Within vdW-DF-C09, WMo3N4 (P-6m2) is found to have an average DOS within approximately ±0.4 eV of the Fermi level of 0.424 states/eV per atom.